Compound & Symmetry & System & Theory & Result & measured \\
\hline
Co2Si & Pnma & - & r²SCAN & calculated band gap Eg 0.00 eV & band gap = 0 eV (metallic, no gap) \\
SiGe & C2/c & - & PBEsol & d_min (non-H atoms only) 2.353 Å & - \\
ScBi2AlO6 & R3 & neutral Bi vacancy (site 2 of 2), 30-atom cell & PBEsol & net spin magnetic moment per cell 1 Bohr magnetons; largest local magnetic moment (spin contribution) 0.144 Bohr magnetons & - \\
triclinic ordered Hf0.5Zr0.5VS4 & P1 & - & MACE-MPA-0 (machine-learned potential) & cell volume per atom 18.1 Å3/atom & - \\